Q: What does DFT-r2SCAN give for In3CuSc3Si2 [P-62m, no. 189]?
A: The λ at the reflectance dip is 460 nm and the minimum reflectance of the dip is 50 %.